At the GW (G0W0 from r²SCAN) level, Cd4Te3S (space group Pmm2) shows a computed VBM–CBM gap of 1.56 eV.
At the HSE level, Ac3PuRb3S8 (space group R-3m) shows a computed VBM–CBM gap of 2.02 eV.